First-principles data

Within PET-OMat-S (machine-learned potential), PtCd2 (Fm-3m, #225) is found to have a bulk modulus K of 82 GPa.
ordered In0.5Al0.25Ga0.25Sb0.25As0.75 (R3m, #160) was studied in MACE-MPA-0 (machine-learned potential), where its bulk modulus K equals 51 GPa.
Within r²SCAN, In2GaN3 (P3m1, #156) is found to have a bulk modulus K of 152 GPa.
fluorite-type BaF2 was studied in PBE, where its bulk modulus K equals 54 GPa. When it is measured, the bulk modulus is 57 GPa.